Calculated properties

| compound | theory | remark | adsorption energy at the step's foot, from the free atom (negative if bound) [eV] |
|---|---|---|---|
| lone iridium adatom at a B step on Ir(111) whose edge has ruthenium in every second site | r2SCAN+rVV10 | this method missed its lab check on metal adatoms; the slab's magnetism may be an artefact; the added element's arrangement is assumed | -6.617 |